Calculated properties

Formula & Symmetry & Theory & Remark & Result \\
\hline
wurtzite SiGe & - & PET-OMAD-S (machine-learned potential) & - & G$_{VRH}$ 47.14 GPa; Young's modulus (Voigt–Reuss–Hill average) 117.5 GPa; energy relative to the Cm phase 5.33 meV per atom \\
Al$_{4}$PAs$_{3}$ & No. 9 & LDA & doubtful: it includes the strain energy of another functional's geometry & formation energy per atom -0.49 eV per atom \\
YIn2N3 & P-3m1 & LDA & - & CBM effective mass 0.15 mₑ \\
NiCoRuSi$_{6}$ & No. 156 & PET-OMat-S (machine-learned potential) & without LO-TO splitting & highest phonon wavenumber at q = 0 (without LO–TO splitting) 361 cm-1 \\